{"compound": "Si(001)/SiO₂ interface", "system": "Si dangling bond (backed by three Si, a model of the Pb1 centre) with added O near the interface, at a depth of 0.7 Å in the Si from interface 2", "method": "HISS", "remark": "one site in one model; shallow levels aren't counted; a lower structure may be missing; the passivant also bonds to other atoms; the defect moves or rebonds away from this site; a nearby site is lower", "stable charge with the Fermi level at the VBM of Si [e]": 1, "stable charge with the Fermi level at the CBM of Si [e]": 0.00}
{"compound": "Si(001)/Si₄O₅N₂ interface", "system": "Si dangling bond (backed by three Si, a centre of the Pb family) with added S near the interface, at a depth of 0.9 Å in the Si from interface 1", "method": "TASK", "remark": "one site in one model; shallow levels aren't counted; a lower structure may be missing; the passivant also bonds to other atoms; a nearby site is lower; a lower state of another sort isn't counted; includes a wider rearrangement of the stack", "stable charge with the Fermi level at the VBM of Si [e]": 1, "stable charge with the Fermi level at the CBM of Si [e]": -1}